First-principles data

Crystal & Space group & Method & Bulk modulus [GPa] \\
\hline
intermetallic PdAuIn₄ & #123 & PET-OMat-S (machine-learned potential) & 56 \\